* La2Rh2Li in P4/mbm: RPBE DOS near EF (about ±0.2 eV) 0.747 states/eV per atom, GH 15.74 GPa, Young's modulus (Voigt–Reuss–Hill average) 43.49 GPa, C11 68.41 GPa, C12 53.63 GPa, C13 53.40 GPa
* Al2S3 in P6_1, P = 2 GPa: DFT (LDA) cell volume per atom 19.3 Å³/atom
* trigonal Se in P3221, -4.5% uniaxial strain along [1-100]: PET-OMAD-S+D3(BJ) (machine-learned potential) (remark: without LO-TO splitting) highest Γ-point phonon frequency 239 cm-1 [experiment: unstrained Se (trigonal, P3121): highest zone-centre phonon 237 cm⁻¹ (A1 mode, Raman scattering)]
* TiNbAlC in P6_3mc: PET-MAD-S 1.6 (machine-learned potential) energy relative to the P-3m1 ordering with 0% unlike pairs -28.05 meV atom⁻¹
* ordered Sn1.5Si0.5C3 in R3m: DFT-PBEsol ΔEf 1.37 eV per atom
* TiMoN2 in P-3m1, +0.5% biaxial strain parallel to (0001): DFT (LDA) average Fermi velocity 3.482 10⁵ m/s, strain energy per atom 1.034 meV atom⁻¹, average in-plane normal stress (+ tensile, − compressive) 3.442 GPa
* hexagonal Na3Sb in P63/mmc: DFT-PBEsol (remark: without LO-TO splitting) highest Γ-point phonon frequency 200 cm-1
* Cu2MnSn in Ama2, +1.5% strain along [100], no Poisson relaxation: DFT-PBEsol (remark: not the ground state) ⟨dNN⟩ 2.607 Å, shortest Cu–neighbor distance in the first coordination shell 2.550 Å, first-shell Cu bond distance (max.) 2.930 Å
* SiTe2 in Ibam: r2SCAN+rVV10 lowest optical phonon frequency at Γ (imaginary shown as negative) 44.53 cm-1
* ZnBi2Te4, 2D form, at the lattice parameters of MnBi2Te4: DFT-PBE ⟨dNN⟩ 3.003 Å, out-of-plane distance between the outermost atoms 10.84 Å, average distance from the Zn site to its 6 nearest neighbors 2.933 Å
* Ba3Zr2TiO9 in P4/mmm, -0.5% uniaxial deformation along [110]: DFT-PBEsol calculated Eg 1.86 eV
* ordered Ta1.5Nb0.5O5 in Pm: DFT-PBE calculated Eg 1.78 eV
* ordered Sn0.5Ge0.5Se, 2D form, isotropic in-plane strain of +1.2%: PW91 strain energy per atom 1.902 meV atom⁻¹, avg. in-plane σ2D (tension > 0) 0.557 N/m
* WAs2 in I4/mmm: DFT-PBEsol DOS near EF (about ±0.2 eV) 0.657 states/eV per atom, average Fermi velocity 5.275 10⁵ m/s
* In4N3Cl3, 2D form: DFT (LDA) hole conductivity effective mass (directional harmonic mean) 0.237 m0
* MgCoO2 in Pmn2_1, +2% biaxial strain parallel to (010): DFT-PBEsol first-shell O bond distance (max.) 1.984 Å, lattice strain Δd/d0 of the (010) planes -2.383 %